According to rMS-RPBEl, tetragonal SnZr2Mg (P4/mmm, tetragonal) has a formation enthalpy of -0.3 eV atom⁻¹.
At the PET-MAD-S 1.6 (machine-learned potential) level, rhombohedral SnPb3S4 (R-3m, rhombohedral) (at 8 GPa) shows a V/N of 23 Å³ per atom.
At the r2SCAN level, orthorhombic CdZn2Mn6V3 (Cmmm, orthorhombic) (remark: doubtful) shows a mass density of 6.819 g cm⁻³, an average nearest-neighbor distance of 2.619 Å, an a-axis lattice constant of 4.419 Å, a b-axis length of 13.26 Å, a c lattice constant of 6.031 Å and a mean nearest-neighbour (NN) distance of zinc for a coordination number of 14 of 2.874 Å.
According to PET-OMat-S (machine-learned potential), monoclinic Ag4Se3S (Pm, monoclinic) has a Γ-point frequency of the computational cell's topmost phonon branch of 259.0 cm-1.
At the HSE06 level, triclinic HgMn3Te4 (P1, triclinic) shows a highest spin moment of any atom of 4.482 μ_B.
Experiment gives AlPO4 (phase not stated) a formation enthalpy of -1733.8 kJ/mol, or -2.9949 eV/atom (single crystal, 298 K). At the OFR2 level, orthorhombic AlPO4 (Cmmm, orthorhombic) shows a formation enthalpy of -2.4 eV atom⁻¹.
At the r2SCAN level, Cd4SSe2Te (R3m) (+1% biaxial strain in the (10-10) plane) shows a V/N of 30 Å³ per atom.
According to PBEsol, B1 InN (+6.75% shear strain between [110] and [001]) has a min. optical phonon freq. at Γ (imag. as negative) of 269.1 cm-1.